DFT results

## HfZrO4 in P21, Gd on Zr's site, an ordered alloy, in the growth that favours it most, with chemical potentials relative to the elements of -7.92 eV for Gd and -9.04 eV for Zr
r2SCAN with HSE06 band edges results
remark: the guest's 4f shell is frozen; not checked against measurements
E_form at the VBM (q = +1): 1.29 eV
E_form at the VBM (q = -1): 2.63 eV
midgap formation energy: -0.22 eV